Calculated properties

Within rev-vdW-DF2, Ti2Nb3Mo3 (Pmm2) (+1.2% biaxial strain in the (010) plane) is found to have a calculated bandgap of 0.00 eV.

orthorhombic FeSe₂ (+1.5% uniaxial strain along [001]) was studied in DFT (LDA) (remark: doubtful), where its lowest zone-center optical phonon frequency (negative if imaginary) equals 155.6 cm⁻¹.

Within DFT (LDA), Ti₃Si₅C₈ (#81) is found to have a volume of 11.1 A^3/atom.

Within optB88-vdW, a sheet of HfSn2S5Se (remark: doubtful) is found to have an ionization energy of 6.81 eV.